We ran LDA on Ge₃S₈Si [P1, No. 1] (remark: doubtful: it includes the strain energy of another functional's geometry) and found that its E_mix (ref. SiS₂ and GeS₂, both P21/c) is 0.554 meV atom⁻¹.